First-principles data

Crystal, Space group, System, Functional, Volume [Å³/atom]
GaCdAgTe2Se, "Cc, No. 9", (100) in-plane biaxial strain of +3%, DFT-r2SCAN, 31.2